First-principles data

At the r2SCAN meta-GGA level, Mn2PdPt [Cmmm, #65] shows a ΔE for release of Mn(s) of 0.93 eV per Mn atom.